Computed values

## hydroxylated (101) face of α-cristobalite SiO2 with 4.9 OH nm⁻² present as single silanols, band of the Si-O stretch of OH bonded to Si (mixed with the bend of OH bonded to Si; motion of the slab's own bonds; 5 modes per cell) at the reacting site before the step O-SiMe3* + HfCl4 → O-HfCl3* + SiMe3Cl (earlier: SiMe3(NMe2) binds at O-H and loses NMe2 as HNMe2), 1.6 nm² cell
rev-vdW-DF2 results
average length of the stretching bonds: 1.644 angstrom